Simulation summary

## Sc4SbTe3(10-10) (P63/mmc, #194)
r2SCAN+rVV10 results
surface energy σ: 0.8 J m⁻²